compound, space group, system, method, remark, theoretical E_g [eV], observed
Hf2PtS2Se4, Cm, -, LDA, -, 0.67, -
Mn₃Ga, "P6₃/mmc, hexagonal", -, HSE06, not the ground state, 0.00, "Mn3Ga (tetragonal DO22, I4/mmm): band gap = 0 eV (a metal, no gap)"
Co₂AgCu, "I4/mmm, tetragonal", "(100) slab, 3.6 Å slab", HISS, -, 0.00, -
Cs₂AlH₅, "P4/mmm, tetragonal", -, MGGAC, -, 3.22, -
Ag₃CuAl₂, -, "(110) surface slab, approximately 9 Å thick, indexed in the ordered unit cell, with Ir on the outermost Ag sites", PBEsol, -, 0.00, -
scandium dioxide, "C2/m, monoclinic", "(010) slab, 10.1 Å slab", LDA, -, 2.70, -
Co₂GaAl, -, "(110) surface slab, ~8 Å thick, outermost Al replaced by In", HSE06, -, 0.00, -
Fr₂Se, -, "(110) surface slab, ~15 Å thick, outermost Fr replaced by Cs", HSE12, -, 2.34, -
SbAs₃Se₆, "Pmc2₁, orthorhombic", -, HSE06+D3, -, 1.00, -
Ni₃Cu, "P4/mmm, tetragonal", "(110) slab, 5.2 Å slab", r²SCAN+rVV10, -, 0.00, -
YScPd₂, "P4/mmm, tetragonal", "(110) slab, 4.7 Å slab", LDA, -, 0.00, -
Sr3Pb5O8, Cm, -, GW (G₀W₀@PBEsol), -, 2.28, -
BaAg₂InSe₄, "I4̄2m, tetragonal", -, LDA, -, 0.00, -
InGa3N2As2, P3m1, "(11-20) surface, 7.2 Å film", HSE03, -, 1.04, -
Nb₅Pd₄As₄, -, "(110) surface slab, ~7 Å thick, outermost Pd replaced by Pt", HSE06, -, 0.00, -
CsTlCdTiO4, I-4, -, HSE06, -, 4.09, -
Mg3RuPd2In3, P-62m, -, PBEsol, -, 0.00, -
Sc3Hf2N4, C2/m, "(001) surface, 20.2 Å film", HSE06, -, 0.00, -
TaNb₂Ge₂, "P4/mbm, tetragonal", "(100) slab, 6.8 Å slab", HSEsol, -, 0.00, -
PdPt3Ni6, Pm, -, r2SCAN, -, 0.00, -
TiPdZn₂, "F4̄3m, cubic", "(110) slab, 6.5 Å slab", HSE06, -, 0.00, -
Ti2WMoC4, R3m, -, HSE06, -, 0.00, -
Cd3ZnS2Te2, P3m1, "(11-20) surface, 6.4 Å film", N12-SX, -, 2.66, -
In₄PN₃, "P6₃mc, hexagonal", -, M05-2X, -, 3.01, -
LiMnF₄, "P2₁/c, monoclinic", "(110) slab, 8.5 Å slab", HSE06, -, 4.03, -
Y₄Ir₂Pd, "R3̄m, rhombohedral", -, rMS-RPBEl, -, 0.00, -
Ga₂Si₂O₇, "P2₁/c, monoclinic", "(010) slab, 14.1 Å slab", HSEsol, -, 4.60, -
aluminum antimonide, "P4₂/mnm, tetragonal", "(001) slab, 10.9 Å slab", HISS+SOC, -, 1.34, bulk AlSb (F-43m): band gap = 1.6 eV (300 K)
In₃Te₂, -, "(112̄0) surface slab, ~9 Å thick, outermost In replaced by Ga", HSE06, -, 0.00, -
ZrS3, -, sheet, SCAN, -, 1.53, -
ZrTiNi₂Ge₂, "R3m, rhombohedral", -, HSE06, -, 0.81, -
Sc5GeTe5, C2/m, "(100) surface, 6.0 Å film", HSE06, -, 0.00, -